First-principles data

When the (111) surface of AgMgGaTe3 (Cm) is calculated with r2SCAN+rVV10, the surface formation energy is 0.5 J m-2.
We ran r2SCAN meta-GGA on a (01-12) slab of rhombohedral potassium metathioborate (KBS2) (R-3c, No. 167) and found that its surface formation energy is 0.2 J m-2.
We ran r2SCAN meta-GGA on a (0001) slab of hexagonal V5CAs3 (P6_3/mcm, No. 193) and found that its surface formation energy is 1.1 J m-2.
When a (10-11) slab of rhombohedral SmInS3 (R3c, No. 161) is calculated with r2SCAN+rVV10, the surface formation energy is 0.8 J m-2.